First-principles data

gaseous PF3⁻, doublet, anion of: phosphorus trifluoride / ωB97X-D3(BJ) (remark: the ion is at best metastable) / shortest P-F distance (center to ligand) 1.639 Å / longest P-F distance (center to ligand) 1.783 Å / smallest F-P-F angle 86 degrees / largest F-P-F angle 173 degrees
the Σ83 (119)[1-10] symmetric tilt grain boundary in fcc Al / GGA-PBEsol (remark: the same calculation in r2SCAN missed its lab check) / grain boundary energy 0.482 J/m²